a search for hops corrected in HSE06 (with a learned potential, which alone relaxed some or all structures) predicts that Cu₂MgGeTe₄ (I4̄2m, no. 121) (ion: Cu, by: vacancy, directions: 1) has an activation energy for copper migration by the vacancy mechanism along the most favourable path, calculated with HSE06 of 0.92 eV.